Computed values

## layered hexagonal AlN (layers constrained to be planar) with 8.33% of the cations replaced by La atoms that fill adjacent basal planes one after another, stress-free, Al44La4N48 cell
r2SCAN+rVV10 results
effective coordination number of Al: 4.2
mean bond length of Al: 1.949 Å
effective coordination number of La: 4.7
mean bond length of La: 2.273 Å
effective coordination number of N: 4.0
mean bond length of N: 1.949 Å

## gas-phase dissociative electron attachment e⁻ + B(OEt)3 → B(OEt)2 + OEt⁻
ωB97M-V//ωB97X-D3(BJ) results
remark: not checked against measurements
thermochemical threshold energy at 0 K: 4.26 eV

## gas-phase dissociative ionization e⁻ + Zr(MeCp) → Zr + MeCp⁺ + 2 e⁻
ωB97M-V//ωB97X-D3(BJ) results
remark: not checked against measurements; a ground state's spin is unsure; an atom's spin-orbit lowering may be too small
thermochemical threshold energy at 0 K: 11.88 eV

## interstitial hydrogen just below the aluminum-terminated (001) surface of θ-phase CuAl2, the most weakly bound atom of an adsorbed layer of 9.6 H atoms/nm² (7 per cell), with the others left on the surface, most stable site 2.15 to 5 Å deep
rev-vdW-DF2 results
vibrational frequency of H in the fixed host (lowest of three modes): 186 cm⁻¹
vibrational frequency of H in the fixed host (middle of three modes): 475 cm⁻¹
vibrational frequency of H in the fixed host (highest of three modes): 2011 cm⁻¹

## polar Pca2₁ Hf0.5Zr0.5O2 with cation-site fractions of 6.25% Gd and 6.25% Ta, stress-free, one quasi-random Hf14Zr14Gd2Ta2O64 cell, uniform polarization reversal with the polar and spacer layers swapping roles
r²SCAN results
remark: not checked against measurements; another path to the same state is lower
switching barrier: 56.3 meV per formula unit

## substitutional Sb on the Si sublattice at the (211) twin boundary in C11b MoSi2, most stable site, one solute atom per 0.85 nm²
r²SCAN results
shortest Sb-Si distance from the solute: 2.67 Å
shortest Sb-Mo distance from the solute: 2.73 Å
Bader charge of the Sb solute: 0.00 e
Voronoi volume of the Sb solute: 16.4 Å³

## Ni/Si-terminated NiSi(111) with adsorbed cyclo-C(CH2CH3)(SiI3)CHCHCHCH
RPBE//rev-vdW-DF2 results
remark: the same calculation in rev-vdW-DF2 missed its lab check
adsorption energy (negative if bound): -0.12 eV
formation energy (against CH4(g), SiH4(g), HI(g) and H2(g)): 6.45 eV

## m-HfO2, Fe_Hf, charge -1, spin 5/2, about C1 symmetry, nucleus: O with 3 Hf at 2.11 to 2.19 Å and 1 Fe at 2.30 Å, 2.3 Å from the atom with the most spin
HSE results
principal ¹⁷O hyperfine value (smallest in size): -4.79 MHz
principal ¹⁷O hyperfine value (middle in size): -4.90 MHz
principal ¹⁷O hyperfine value (largest in size): -10.5 MHz
core-polarization part of the isotropic ¹⁷O hyperfine coupling: 1.15 MHz